Ga2BAs3(11-20) surface [P3m1, no. 156], 7.7 Å film / PET-OMat-S+D3(BJ) (machine-learned potential) / surface energy 0.68 J/m2
Al2GaP2As(010) surface [Imm2, no. 44], 3.9 Å film / GGA-PBE / surface energy 0.60 J/m2
PdNi2 [P-3m1], (11-20) surface, 6.6 Å film / revPBE (remark: doubtful: it includes the strain energy of another functional's geometry) / surface energy 1.57 J/m2
SrPd2As2(100) surface [P4/nmm, no. 129], 6.7 Å film / PET-OMAD-S (machine-learned potential) / surface energy 0.76 J/m2